DFT results

GaP (gallium phosphide), (110) surface plane, film thickness 15.4 Å by PBEsol => avg. NN distance r_NN 2.340 Å, slab thickness between the outermost nuclei 13.88 Å, closest atom–atom distance 2.319 Å
ferroelectric LiTaO3 in R3c, (11-20) surface, 7.8 Å film by PBE => avg. NN distance r_NN 1.913 Å, slab thickness between the outermost nuclei 7.872 Å, closest atom–atom distance 1.803 Å